First-principles data

Calculations on (C4H4N2)(C6H2O2F4) (space group P-1) with r²SCAN+rVV10 yield a formation energy of -0.47 eV/atom.

Calculations on Co2Ni (space group No. 63) with DFT-r2SCAN yield a formation energy of -0.01 eV/atom.

Calculations on Cr2O2ClF (space group No. 25) with r²SCAN+U+rVV10 yield a formation energy of -2.27 eV/atom.

With DFT-r2SCAN, we obtain for BaNi3Sb2 (space group No. 12) a formation energy of -0.44 eV/atom.